DFT (PBEsol) predicts that AcAt3 (P6_3/m) has a CBM effective mass of 0.68 m0.

r²SCAN+D3(BJ)-ATM gives Zr2V2CuAg3Ga8 (Fmm2) (remark: doubtful: it includes the strain energy of another functional's geometry) a mixing energy relative to ZrVCu2Ga4 and ZrVAg2Ga4 in the P4mm structure of 16.15 meV atom⁻¹.

SCAN gives rosiaite-type calcium metaantimonate a calculated E_gap of 3.52 eV. Experiment gives it a band gap of 3.6 eV (layered structure).

DFT (r2SCAN) gives Li4NbFe3O12 (P2) (remark: not the ground state) a highest spin magnetic moment among all atomic sites of 2.359 μB.

DFT (r2SCAN) gives CaBi2O4 (001) (C2/m) (thickness t = 6.1 Å) a CBM depth below vacuum of 3.02 eV.

vdW-DF predicts that the (101) surface of RhCu4Al5 (P4/m) (10.9 Å film) has a work function φ of 4.26 eV.

MACE-MPA-0 (machine-learned potential) gives Co2Cu5 (I4/mmm) a volume of 11.8 Å³/atom.

r²SCAN+rVV10 predicts that a neutral Te monovacancy (V_Te) (site 2 of 10) in Ta4WTe10 (Cm) (vs. pure elements, 45 atoms/cell) has a ΔEf of 1.52 eV.